{"formula": "polar orthorhombic hafnium oxide", "sg": "Pca2_1", "case": "O vacancy (V_O), charge-state-specific ground-state geometry", "xc": "DD-r2SCAN", "remark": "the supercell may bias an open shell's anisotropy; not checked against measurements", "biaxial strain coefficient of the formation energy ((001) plane, tensile strain positive) in charge state +1, Fermi energy at the valence-band maximum [meV/%]": 43, "strain derivative of the defect formation energy under uniaxial tension along [100], charge state +1, Fermi level at the VBM [meV/%]": -2}
{"formula": "quartz (silica)", "sg": "P3_221", "case": "Cr-on-Si substitution (Cr_Si), charge-state-specific ground-state geometry", "xc": "r²SCAN", "remark": "the supercell may bias an open shell's anisotropy; not checked against measurements", "biaxial strain coefficient of the formation energy ((001) plane, tensile strain positive) in charge state -1, Fermi energy at the valence-band maximum [meV/%]": -84, "strain sensitivity of the defect formation energy under [100] uniaxial tensile stress, signed minimum over orientations (q = -1, Fermi level at VBM) [meV/%]": -51, "formation energy change per unit tensile strain under [100] uniaxial stress, highest value over orientations, q = -1, EF at the valence band maximum [meV/%]": -2}
{"formula": "alpha-alumina", "sg": "R-3c", "case": "Zr-on-Al substitution (Zr_Al), charge-state-specific ground-state geometry", "xc": "HSE06", "remark": "the supercell may bias an open shell's anisotropy; not checked against measurements", "dE_f/dε for biaxial strain in the (001) plane, tension positive, q = 0 [meV/%]": -349, "rate of change of the formation energy with uniaxial-stress tensile strain along [100], q = 0, lowest value over orientations [meV/%]": -130, "strain derivative of the defect formation energy for uniaxial stress along [100] (tensile strain positive), charge state 0, maximum over defect orientations [meV/%]": -112}
{"formula": "beta-Si3N4", "sg": "P63/m", "case": "Hg on Si's site, in its lowest form at each charge", "xc": "r²SCAN", "remark": "the supercell may bias an open shell's anisotropy; not checked against measurements", "biaxial strain coefficient of the formation energy ((001) plane, tensile strain positive) in charge state -1, Fermi energy at the valence-band maximum [meV/%]": -356, "strain sensitivity of the defect formation energy under [100] uniaxial tensile stress, signed minimum over orientations (q = -1, Fermi level at VBM) [meV/%]": -166, "formation energy change per unit tensile strain under [100] uniaxial stress, highest value over orientations, q = -1, EF at the valence band maximum [meV/%]": -34}
{"formula": "c-indium oxide", "case": "interstitial H atom complexed with the O self-interstitial (H_i–O_i), charge-state-specific ground-state geometry", "xc": "HSE06", "remark": "the pair may not be bound; the supercell may bias an open shell's anisotropy; not checked against measurements", "min. slope of formation energy vs. (001) biaxial tensile strain across orientational variants of the defect, q = +2, EF = VBM [meV/%]": -188, "upper bound over defect orientations of the formation energy change per unit tensile biaxial strain in the (001) plane, charge +2, Fermi level at VBM [meV/%]": -136, "strain sensitivity of the defect formation energy under [110] uniaxial tensile stress, signed minimum over orientations (q = +2, Fermi level at VBM) [meV/%]": -100, "formation energy change per unit tensile strain under [110] uniaxial stress, highest value over orientations, q = +2, EF at the valence band maximum [meV/%]": -18}
{"formula": "magnesium oxide", "case": "F-on-O substitution complexed with the Mg vacancy (F_O–V_Mg), charge-state-specific ground-state geometry", "xc": "HSE06", "remark": "the supercell may bias an open shell's anisotropy; not checked against measurements", "min. slope of formation energy vs. (001) biaxial tensile strain across orientational variants of the defect, charge 0 [meV/%]": -73, "upper bound over defect orientations of the formation energy change per unit tensile biaxial strain in the (001) plane, defect charge 0 [meV/%]": -6, "rate of change of the formation energy with uniaxial-stress tensile strain along [110], q = 0, lowest value over orientations [meV/%]": -35, "strain derivative of the defect formation energy for uniaxial stress along [110] (tensile strain positive), charge state 0, maximum over defect orientations [meV/%]": -3}
{"formula": "IGZO", "sg": "P2/m", "case": "Re-on-Ga substitution (Re_Ga), cation-ordered structure, lowest-energy configuration for each charge state", "xc": "r²SCAN", "remark": "the supercell may bias an open shell's anisotropy; not checked against measurements", "biaxial strain coefficient of the formation energy ((001) plane, tensile strain positive) in charge state +3, Fermi energy at the valence-band maximum [meV/%]": 68, "strain derivative of the defect formation energy under uniaxial tension along [100], charge state +3, Fermi level at the VBM [meV/%]": 1}
{"formula": "β-Ga2O3", "sg": "C2/m", "case": "C on O's site next to Mg on Ga's site, in its lowest form at each charge", "xc": "HSE06", "remark": "the pair may not be bound; the supercell may bias an open shell's anisotropy; not checked against measurements", "biaxial strain coefficient of the formation energy ((001) plane, tensile strain positive) in charge state -2, Fermi energy at the valence-band maximum [meV/%]": -220, "strain derivative of the defect formation energy under uniaxial tension along [100], charge state -2, Fermi level at the VBM [meV/%]": -66}